DFT results

At the PET-MAD-S 1.6+D3(BJ) (machine-learned potential) level, TlClBr2 (#1) shows a shear modulus (VRH average) of 5.41 GPa, a Young's modulus E in the Hill approximation of 14.30 GPa and a polycrystalline Poisson's ratio ν (Hill average) of 0.320.